First-principles data

[GGA-PBEsol] TaV2Ni6Zn3 (Cmmm): calculated band-gap energy = 0.00 eV
[HISS] Hf6InN (11-20) (R-3), thickness t = 12.6 Å: calculated band-gap energy = 0.00 eV